crystal	space group	theory	remark	formation energy [eV/atom]
InGaPSb	No. 160	PBE+D3	doubtful: it includes the strain energy of another functional's geometry	-0.10
PrBiTe2Cl2	No. 99	SevenNet-0+D3(BJ) (machine-learned potential)	-	-1.36